Q: What does DFT (PBEsol) give for Nb2Al3 [C2/m]?
A: The formation energy per atom is -0.29 eV per atom.

Q: What does DFT (r2SCAN) give for SrCaNCl [R3m]?
A: The formation energy per atom is -1.74 eV per atom.

Task: estimate the rVV10 result for PtPdTe3S [P3m1].
Answer: formation energy per atom -0.31 eV per atom

Q: What does DFT-LDA give for Y2NbVO8 [I-4m2] (remark: doubtful: it includes the strain energy of another functional's geometry)?
A: The formation energy per atom is -3.37 eV per atom.

Task: estimate the PET-MAD-S 1.6 (machine-learned potential) result for K4BiSb3S4Se4 [Cm].
Answer: formation energy per atom -0.84 eV per atom

Task: estimate the r²SCAN+D3(BJ) result for NbSeSI2 [P-1].
Answer: formation energy per atom -0.89 eV per atom

Task: estimate the r²SCAN+rVV10 result for Nb3W3PtAl [R3] (remark: doubtful: it includes the strain energy of another functional's geometry).
Answer: formation energy per atom -0.15 eV per atom

Q: What does vdW-DF give for Hf3Ni2Zn9 [Immm] (remark: doubtful: it includes the strain energy of another functional's geometry)?
A: The formation energy per atom is -0.24 eV per atom.

Q: What does PET-OMat-S (machine-learned potential) give for CaMg2S3 [Immm]?
A: The formation energy per atom is -1.64 eV per atom.

Q: What does MACE-MPA-0 (machine-learned potential) give for SnNi2Se3 [P-3m1]?
A: The formation energy per atom is -0.32 eV per atom.

Task: estimate the PET-OMAD-S (machine-learned potential) result for Rh3Pt5 [I4/mmm].
Answer: formation energy per atom -0.02 eV per atom

Q: What does hybrid DFT (HSE06) give for Y3ScIn4 [P4/mmm] (remark: doubtful: it includes the strain energy of another functional's geometry)?
A: The formation energy per atom is -0.56 eV per atom.